First-principles data

r2SCAN+U predicts that NpPu2F8 in C2/m, no. 12 has a volume magnetization μ_0M of 1.14 T and a spin polarisation at the Fermi level of 100 %.
r2SCAN meta-GGA gives Zr2RhPt in Amm2, no. 38 a minimum zirconium–rhodium bond distance d_min of 2.67 Å and a minimum zirconium–platinum bond distance d_min of 2.77 Å.
r2SCAN meta-GGA gives Zr7Sn in Fm-3m, no. 225 a real part of the relative permittivity at 633 nm of -2.0 and an optical dielectric constant (imaginary part, 633 nm) of 16.
r2SCAN+rVV10 predicts that Cs2LiInSb2 in Ibam, no. 72 has an electron band mass of 0.53 m₀.